Calculated properties

With r²SCAN, we obtain for Sr4O2I3Br (space group Cm) a highest Gamma-point phonon wavenumber of the calculated cell of 456.3 cm⁻¹ and a mixing enthalpy with respect to Ibam Sr2OI2 and Ibam Sr2OBr2 of 7.384 meV atom⁻¹.
With rVV10, we obtain for AlGaO3 (space group Cmc21) a highest Gamma-point phonon wavenumber of the calculated cell of 753.5 cm⁻¹.
With PET-OMat-S (machine-learned potential), we obtain for Fe2CoB2 (space group P2/m, no. 10) a highest Gamma-point phonon wavenumber of the calculated cell of 797.9 cm⁻¹.
Calculations on Rb2KNaAu4Se2S2 (space group Imm2, no. 44) with PBE0 yield a highest Gamma-point phonon wavenumber of the calculated cell of 329.0 cm⁻¹.
Calculations on Ba2ZrSnO6 (space group R-3, no. 148) with rigid-ion Morse (force field) yield a highest Gamma-point phonon wavenumber of the calculated cell of 875.1 cm⁻¹.
Calculations on MgCuP (space group P4/nmm, no. 129) with PBEsol yield a highest Gamma-point phonon wavenumber of the calculated cell of 343.0 cm⁻¹.
Calculations on Te2O2SeS (space group Pm) with rVV10 yield a highest Gamma-point phonon wavenumber of the calculated cell of 558.6 cm⁻¹.
With r²SCAN, we obtain for SrSn2As2 (space group C2/m, no. 12) a highest Gamma-point phonon wavenumber of the calculated cell of 194.0 cm⁻¹.
Calculations on Na2La2Se3S (space group Cm, no. 8) with r²SCAN yield a highest Gamma-point phonon wavenumber of the calculated cell of 213.4 cm⁻¹ and a mixing enthalpy with respect to R-3m NaLaSe2 and R-3m NaLaS2 of 3.242 meV atom⁻¹.
With r²SCAN, we obtain for cadmium telluride (space group P4_2/mnm, no. 136) a highest Gamma-point phonon wavenumber of the calculated cell of 154.4 cm⁻¹.
Calculations on Cs2RbKH4 (space group P4/mmm, no. 123) with rev-vdW-DF2 yield a highest Gamma-point phonon wavenumber of the calculated cell of 708.8 cm⁻¹.
Calculations on KRb3Cl4F4 (space group Amm2) with r²SCAN yield a highest Gamma-point phonon wavenumber of the calculated cell of 427.6 cm⁻¹ and a mixing enthalpy with respect to I4/mmm RbClF and I4/mmm KClF of 4.300 meV atom⁻¹.
Calculations on B2AsP (space group Cm) with PBEsol yield a highest Gamma-point phonon wavenumber of the calculated cell of 768.0 cm⁻¹ and a mixing enthalpy with respect to P63mc BP and P63mc BAs of 14.42 meV atom⁻¹.
With PBEsol, we obtain for SrInSnH (space group P3m1, no. 156) a highest Gamma-point phonon wavenumber of the calculated cell of 1101 cm⁻¹.
With HSE06+D3(BJ), we obtain for Sr2TeBrCl (space group P3m1, no. 156) a highest Gamma-point phonon wavenumber of the calculated cell of 184.0 cm⁻¹ and a mixing enthalpy with respect to P-3m1 Sr2TeBr2 and P-3m1 Sr2TeCl2 of 5.685 meV atom⁻¹.
Calculations on IF (space group Cmcm) with HSE06+D3(BJ) yield a highest Gamma-point phonon wavenumber of the calculated cell of 498.7 cm⁻¹.
Calculations on Sr2Ag6AlGa3 (space group P-6m2, no. 187) with HSE06 yield a highest Gamma-point phonon wavenumber of the calculated cell of 256.3 cm⁻¹ and a mixing enthalpy with respect to P6/mmm SrAg3Ga2 and P6/mmm SrAg3Al2 of 1.899 meV atom⁻¹.
With LDA, we obtain for CsCuTe (space group P2_1/m, no. 11) a highest Gamma-point phonon wavenumber of the calculated cell of 300.0 cm⁻¹.
Calculations on Ag3NiIn2 (space group Pm, no. 6) with PBEsol yield a highest Gamma-point phonon wavenumber of the calculated cell of 190.8 cm⁻¹.
Calculations on NaBeSb (space group P63/mmc) with LDA yield a highest Gamma-point phonon wavenumber of the calculated cell of 544.8 cm⁻¹.
Calculations on Fr2In2I3Br (space group Pm, no. 6) with PBEsol yield a highest Gamma-point phonon wavenumber of the calculated cell of 76.76 cm⁻¹.
Calculations on Pb2Sn2Se2STe (space group Pmmm) with LDA yield a highest Gamma-point phonon wavenumber of the calculated cell of 158.2 cm⁻¹.
Calculations on RuHCl6 (space group C2/m, no. 12) (at 2 gigapascals) with r²SCAN+rVV10 yield a highest Gamma-point phonon wavenumber of the calculated cell of 1010 cm⁻¹ and a largest local magnetic moment (spin contribution) of 1.677 μB.
With SevenNet-l3i5 (machine-learned potential), we obtain for cobalt(II) oxide (space group Cmc2_1, no. 36) (remark: doubtful: it relaxed to a cell whose proportions differ from the given one's by over 8%) a highest Gamma-point phonon wavenumber of the calculated cell of 490.3 cm⁻¹.